Calculated properties

TaZr₂C₂ (C2/m) / r²SCAN / elastic shear modulus: 123 GPa / E: 304 GPa
Al₃ZnY₂ (Fmmm) / r²SCAN / density ρ: 4.31 g/cc / energy above the lowest-energy combination of other phases: 14 meV per atom / energy of cohesion: 3.96 eV per atom / N(EF): 0.44 per eV per atom
Cs2Bi2O5 (P1), (001) surface / r²SCAN (remark: may be polar) / surface energy per unit area: 0.27 J/m²
Dy₂O₂IBr (P4mm) / the Bethe-Salpeter equation for an X-ray absorption spectrum (on r2SCAN's bands) / BSE-calculated cross-section σ at the first peak of the oxygen K-edge NEXAFS spectrum: 1.40 Mb
TbRbTe₂ (R-3m), (0001) surface plane / r²SCAN / surface energy per unit area: 0.40 J/m²
Ni₂TiMg₃ (Fd-3m) / r2SCAN, from the optical spectrum / plasma frequency of the conduction electrons: 2.67 eV
wurtzite-derived TiZnN₂ / r2SCANh / magnetization M: 0.00 μB per atom
MnMg₃Te₄ (P-4m2) / r²SCAN / maximum longitudinal piezoelectric strain coefficient: 3.1 pC/N / highest longitudinal piezoelectric stress constant: 0.12 C m⁻² / highest e31,f of a substrate-clamped film: 0.11 C m⁻² / hydrostatic piezoelectric coefficient dh: 0.0 pC/N / largest shear component of the piezoelectric tensor dij: 5.68 pC/N